Formula & Space group & System & Functional & Remark & Result \\
\hline
Ni4GeSi3 & Pm & - & DFT (PBE) & - & minimum first-shell coordination distance d$_{min}$ of Ni 2.280 angstrom; distance from Ni to its farthest first-shell neighbor 2.790 angstrom \\
MnFe3 & P4/mmm & - & DFT (PBE) & - & net spin moment 1.84 μB per atom \\
NbWS3Te & P3m1 & -1.5% biaxial strain in the (0001) plane & PBE+D3(BJ) & - & cell volume per atom 18.8 Å³ per atom \\
WTiS$_3$Se & #156 & at 1.5 GPa & GFN1-xTB (tight binding) & doubtful: it relaxed to a cell whose proportions differ from the given one's by over 8% & DOS near E$_F$ (about ±0.2 eV) 0.517 states/eV per atom \\